Simulation summary

Within r2SCAN+rVV10, AlEt3 adsorbed on fluorinated anatase TiO2(101), with 5.2 terminal F and 5.2 bridging F per nm² (coverage 0.86 per nm², intact) (remark: the gap nearly closes, so it's sensitive to the cell and method; at best metastable, as a reacted form is lower in r2SCAN+rVV10) is found to have a nonlocal dispersion component of E_ads of -0.49 eV.